Formula	Space group	Theory	Remark	ΔE_mix vs. P63mc BeO and P63mc BeS [meV/atom]
Be4SO3	No. 8	LDA	doubtful: it includes the strain energy of another functional's geometry	282.5